Simulation summary

- BN (boron nitride) (space group No. 42), two-dimensional structure, 4 layers thick: DFT-PBE ionization potential (IP) 5.70 eV
- Sc3In2N5 (scandium indium nitride) (space group No. 12), (100) surface plane, 9.2 Å thick film: HSEsol work function φ 5.26 eV
- rock-salt rubidium chloride (space group No. 225), (001) surface plane, 6.5 Å thick film: HSE06@PBE calculated smallest direct gap 6.017 eV [experimental value: bulk RbCl (rocksalt, Fm-3m): band gap = 8.2 eV (80 K, direct, Γ15(3/2)-Γ1 interband threshold, optical absorption)]
- beta-Y2Si2O7 (space group C2/m), neutral Y interstitial, 33-atom cell, from the pure elements: DFT-PBEsol formation energy E_f 3.84 eV
- HfZrS2Te2, neutral Zr-on-Hf antisite in a sheet, supercell size: 36 atoms: DFT-PBE (remark: doubtful: the result may have an error that comes from the set-up or the analysis) average nearest-neighbor outward relaxation at the defect site 0.039 Å
- In3Ga3AsPSb4 (space group Cm): DFT-PBE ΔH_mix relative to In3Ga3As2Sb4 (Cm) and In3Ga3P2Sb4 (Cm) 2.858 meV per atom
- WTaSeTe3 (space group No. 156), In atom occupying a W lattice site, substitution level 1/4: r2SCAN+rVV10 (remark: doubtful: it includes the strain energy of another functional's geometry) ΔE_sub 2.05 eV
- InBP2 (space group No. 156), neutral B-on-P antisite (3-fold site), supercell size: 36 atoms: DFT-PBEsol electronic density of states near the Fermi level (within about 0.4 eV) 0.138 states/eV per atom
- BaMg2PbSb (barium magnesium lead antimonide) (space group No. 25): DFT-PBEsol crystallographic density D_x 5.791 g/cc, mean NN distance 3.030 Å, unit-cell edge length a 5.087 Å, cell length b 5.087 Å, lattice constant c 11.41 Å, mean nearest-neighbour (NN) distance of lead for a coordination number of 4 2.900 Å
- Ta2TiC3 (tantalum titanium carbide) (space group No. 71), (001) surface plane, 9.4 Å thick film: DFT (r2SCAN) electronic density of states near the Fermi level (within about 0.2 eV) 0.320 states/eV per atom
- Mn2Sb (dimanganese antimonide) (space group No. 129), (100) surface plane, 7.7 Å thick film: DFT-PBEsol (remark: not the ground state) work function φ 4.31 eV
- Ba3NBi (space group No. 221), C atom occupying a N lattice site, 14.3% C substitution: DFT-PBEsol unit-cell edge length a 5.506 Å, average of the 6 shortest interatomic distances from the doping site 2.807 Å, change in average atomic volume 0.649 %